DFT results

With r2SCAN+rVV10, we obtain for a random solid solution of Al0.933Mn0.067Sb [F-43m, cubic] a site-averaged size of the atomic-sphere spin moment on manganese of 4.13 Bohr magnetons.
Calculations on a random solid solution of Sr3Fe3Nb0.4Sb0.6Si2O14 [P321, trigonal] with r2SCAN+U yield a site-averaged size of the atomic-sphere spin moment on iron of 3.82 Bohr magnetons and a site-averaged size of the atomic-sphere spin moment on oxygen of 0.10 Bohr magnetons.
With r2SCAN+U, we obtain for a random solid solution of GdTi0.375Sc0.625O3 [Pnma, orthorhombic] a site-averaged size of the atomic-sphere spin moment on gadolinium of 6.84 Bohr magnetons and a site-averaged size of the atomic-sphere spin moment on titanium of 0.66 Bohr magnetons.
Calculations on a random alloy of Ca4Ir0.5Pd0.5O6 [R-3c] with DFT (r2SCAN) yield a site-averaged size of the atomic-sphere spin moment on iridium of 0.46 Bohr magnetons.
With r2SCAN+U, we obtain for a random solid solution of LuNi0.25Fe0.75O3 [Pnma, orthorhombic] a site-averaged size of the atomic-sphere spin moment on iron of 3.90 Bohr magnetons and a site-averaged size of the atomic-sphere spin moment on nickel of 0.87 Bohr magnetons.
With DFT (r2SCAN), we obtain for a random solid solution of YBiIr2O7 [Fd-3m, cubic] a site-averaged size of the atomic-sphere spin moment on iridium of 0.07 Bohr magnetons.
Calculations on a random solid solution of SrMo0.25Ge0.75O3 [Pm-3m, cubic] with r2SCAN+U yield a site-averaged size of the atomic-sphere spin moment on molybdenum of 1.02 Bohr magnetons.
With DFT (r2SCAN), we obtain for a random solid solution of Cu2Zn0.75Fe0.25GeSe4 [I-42m, tetragonal] a site-averaged size of the atomic-sphere spin moment on iron of 3.27 Bohr magnetons.
With DFT (r2SCAN), we obtain for a random alloy of Nb0.25Mn0.75B2 [P6/mmm] a site-averaged size of the atomic-sphere spin moment on manganese of 3.07 Bohr magnetons.
Calculations on a random solid solution of NiW0.25Mo0.75O4 [P2/c, monoclinic] with r2SCAN+U yield a site-averaged size of the atomic-sphere spin moment on nickel of 1.69 Bohr magnetons.
Calculations on a random alloy of Ni0.625Mg0.375TiO3 [R-3] with r2SCAN+U yield a site-averaged size of the atomic-sphere spin moment on nickel of 1.69 Bohr magnetons.
Calculations on a random solid solution of CoCrB [I4/mcm, tetragonal] with DFT (r2SCAN) yield a site-averaged size of the atomic-sphere spin moment on chromium of 1.14 Bohr magnetons and a site-averaged size of the atomic-sphere spin moment on cobalt of 1.12 Bohr magnetons.